PdC₄N₂H₆Br₂ (P2₁/c, monoclinic)
functional: r2SCAN with spin–orbit coupling
valence-band spin splitting: 0.00 meV
valence-band spin-splitting coefficient α: 0.00 eV Å
SOC-induced conduction-band spin splitting: 0.00 meV
coefficient α of the linear-in-k spin splitting in the conduction band: 0.00 eV Å

RhPSe (Pbca, orthorhombic)
functional: r2SCAN
average Bader volume per Rh atom: 15.5 Å³
average Bader volume per P atom: 15.2 Å³
average Bader volume per Se atom: 19.8 Å³

RbEuPSe₄ (P2₁/m, monoclinic)
functional: HSE06
theoretical smallest direct band-gap energy E_g,dir: 1.57 eV

V₃Mn₈Al (P3m1, trigonal)
functional: r2SCAN
zz component of the Al electric-field-gradient tensor in its principal axis system: -1.07 ×10²¹ V/m²
asymmetry parameter of the electric field gradient at Al: 0.00
absolute value of eQV_zz/h at the aluminum nucleus: 3.78 MHz
highest pure quadrupole resonance frequency of aluminum: 1.13 MHz

La2Pt4GaSi3 (P-4m2)
functional: r2SCAN
ratio of absorption cross-section to particle volume for a small sphere suspended in water at wavelengths of 400 to 700 nm: 22 μm²/μm³
ratio of absorption cross-section to particle volume for a small sphere suspended in water at wavelengths of 700 to 1350 nm: 6.8 μm²/μm³

C₆H₆BClO₂ (P2₁/c, monoclinic)
functional: r2SCAN+rVV10 shifted to the HSE06 gap
direct absorption onset at α = 1 μm⁻¹: 4.71 eV
theoretical offset of the absorption onset above the band gap: 0.00 eV
direct absorption onset at α = 10 μm⁻¹: 4.83 eV
589 nm absorption coefficient due to k-conserving transitions: 0.00 per μm
maximum theoretical PV efficiency for a 0.5-micrometer-thick absorber (direct absorption only): 0.0 %

SrIr₂Sn₂ (P4/nmm, tetragonal)
functional: r2SCAN
D(E_F): 0.47 per eV per atom

La₂FeSbO₇ (Imma, orthorhombic)
functional: r2SCAN+U
hole eff. mass (a direction): 1.8 m0
hole effective mass along [010]: 4.5 m0
m_h* (∥ c): 5.5 m0

La₂RuAgZn (P2₁/m, monoclinic)
functional: r2SCAN
formation enthalpy: -0.31 eV per atom

Ni2In-type Rb₂S
functional: r2SCAN+rVV10 shifted to the HSE06 gap
zero-frequency electronic refractive index: 1.91
electronic dielectric constant: 3.66
real refractive index (589 nm): 1.99
Δn(λ → ∞): 0.045
double refraction for 589 nm light: 0.052
Abbe no.: 16

La₂AgAl₆Si₄ (R3̄m, rhombohedral)
functional: r2SCAN
average volume per atom: 21.0 Å³ per atom

Fe2Ni3Rh4 (C2/m)
functional: r2SCAN
ρ × λ (worst axis): 14.5 ×10⁻¹⁶ Ω m²
charge-current spin polarization P_j: 32 %

C10H6N2O2 (P-1)
functional: r2SCAN+rVV10
stiffness coefficient c24: 4.2 GPa
stiffness coefficient c25: -6.3 GPa
stiffness coefficient c26: 2.4 GPa
stiffness coefficient c34: 5.5 GPa
stiffness coefficient c35: -5.6 GPa
stiffness coefficient c36: -1.6 GPa

NaLaP₄O₁₂ (P2₁/c, monoclinic)
functional: r2SCAN
formation energy relative to the convex hull: 0.0 meV/atom
cohesion energy: 5.58 eV per atom
theoretical density: 3.28 g/cm^3

GdNiGa₄ (Cmcm, orthorhombic)
functional: r2SCAN
magnetic moment per atom: 0.00 μB/atom

Na₃Y₂MnSe₆ (C2/m, monoclinic)
functional: r2SCAN
zz component of the Y electric-field-gradient tensor in its principal axis system: -2.26 ×10²¹ V/m²
asymmetry parameter of the electric field gradient at Y: 0.58
zz component of the Mn electric-field-gradient tensor in its principal axis system: 2.37 ×10²¹ V/m²
asymmetry parameter of the electric field gradient at Mn: 0.16
absolute value of eQV_zz/h at the manganese nucleus: 18.9 MHz
highest pure quadrupole resonance frequency of manganese: 5.64 MHz